DFT results

Crystal  Case  Functional  Remark  Result
amorphous Ga-Zn oxide (Ga:Zn = 1:1)  H atom (of a hydroxyl; nearest O at 0.983 and 2.01 Å; its O has Zn at 2.04 Å (which has 4 O), Zn at 2.08 Å (4 O), Zn at 2.15 Å (4 O)) at interstitial H (charge +1; as a hydroxyl; nearest metals Zn at 2.4 Å, Zn at 2.5 Å, Zn at 2.5 Å, Ga at 3.0 Å and Zn at 3.0 Å)  LAK on r2SCAN geometries  such values missed their lab check, which had only other elements; a learned potential made the glass  quadrupole coupling C_Q of ²H 0.246 MHz; field-gradient asymmetry η 0.02
an N dangling bond (backed by two Ga and one Al) with added F near the interface of SiO2 on the polar faces of Al0.25Ga0.75N  1.1 Å into the Al0.25Ga0.75N from interface 2, the N face, (000-1), of Al0.25Ga0.75N against SiO2  TASK  one site in one model; shallow levels aren't counted; a lower structure may be missing; the passivant doesn't stay bonded at the defect; the defect moves or rebonds away from this site  stable charge with the Fermi level at the VBM of Al0.25Ga0.75N 0.00 e; stable charge with the Fermi level at the CBM of Al0.25Ga0.75N -2 e